Simulation summary

## α-SnO (space group P4/nmm), F on O's site next to interstitial H, charge 0, C2 but nearly C2v symmetry, local vibrational mode: the highest of 3
r2SCAN results
fraction of the mode's kinetic energy localized on the defect's H atom: 0.99
angle of the mode eigenvector to the crystallographic c axis at the defect's hydrogen atom: 90 degrees

## theta-alumina (space group #12), Mg atom occupying an Al lattice site, charge 0, spin 1/2, on the Al site with 6 O at a mean 1.93 Å, about C1 symmetry, nucleus: O with 2 Al at 1.72 to 1.73 Å and 1 Mg at 1.96 Å, 2.85 Å from the atom with the most spin
r2SCAN on HSE06 geometries results
remark: HSE06, which gave the structure, may spread the hole too far; in a test radical the isotropic part was over 25% off the all-electron value
a_iso(¹⁷O): -8.86 MHz
A_dip(¹⁷O) (A∥ = A_iso + 2A_dip): -9.92 MHz

## short-circuited RuO2(100)/Hf0.5Zr0.5O2(001)/RuO2(100) capacitor with a polar Pca2_1 film and O-terminated electrodes, 8 cation planes thick, ordered alloy, rutile RuO2 strained to fit the film, abrupt single-domain model, polarization counted from cubic fluorite, with 1 O added for each outermost cation at its top interface, at the top electrode
spin-polarized r2SCAN+rVV10 on geometries relaxed without spin results
remark: the same calculation in r2SCAN+rVV10 missed its lab check; carriers spilled into the film in r2SCAN+rVV10, so barriers and fields reflect a pinned band edge, not the interface; sensitive to spin; includes any change in the interface's bonding
Φ_n(P away from electrode) − Φ_n(P toward electrode): -1.27 eV

## near-interface Zn_Si in an a-SiO2/a-InGaZnO4 stack, site in the amorphous SiO2 film, 0.5 Å off interface 2, CN = 4 (O)
TASK results
remark: one site in one model; one charge is only metastable; includes a wider rearrangement of the stack; involves a charge at which the stack's own anions bond to each other; not converged with the cell's size; the same calculation in HSE06 missed its lab check
Fermi level above the amorphous InGaZnO4 VBM at which charge states 0 and -1 have equal formation energy: -0.25 eV

## Ta5N6 (space group #193), migration of the Co interstitial
r2SCAN results
remark: not checked against measurements; the ideal crystal is unstable in this method; a lower path may be missing; may be a little too low, as the path may rely on the cell's periodic images
E_m in the (001) plane: 3.55 eV
upper bound on the migration barrier for three-dimensional diffusion: 6.90 eV
dissolution energy of Co at the rate-limiting saddle point (reference: bulk cobalt): 5.83 eV

## zinc-blende GaAs (space group F-43m), Cr on Ga's site, in its lowest form at each charge
HSE06 results
minimum principal component of the elastic dipole tensor, charge state -1, Fermi level at the valence band maximum (positive for expansion): -1.5 eV
median eigenvalue of P_ij for q = -1 and E_F = E_v (positive = lattice expansion): 3.3 eV
largest principal value of the elastic dipole tensor in charge state -1 with the Fermi level at the VBM (positive for lattice expansion): 3.3 eV

## monoclinic zirconia (space group #14), Ta atom occupying a Zr lattice site, charge 0, spin 1/2, about C1 symmetry, nucleus: Zr with 7 O at 2.06 to 2.27 Å, 3.47 Å from the atom with the most spin
DD-PBE0 on HSE06 geometries results
remark: hardly checked against measurements for such a metal; the isotropic part is numerically unsure by about 3 MHz; the isotropic part lacks core polarization
a_iso(⁹¹Zr): -3.45 MHz

## isolated P adatom on Ir(111)
transition-state theory on RPBE with r2SCAN+rVV10's prefactor results
remark: the same calculation in r2SCAN+rVV10 missed its lab check on barriers
per-path rate constant for hopping in the lowest-barrier direction at 25 °C: 19000 s⁻¹
per-path rate constant for hopping in the lowest-barrier direction at 100 °C: 980000 s⁻¹
per-path rate constant for hopping in the lowest-barrier direction at 400 °C: 1e+09 s⁻¹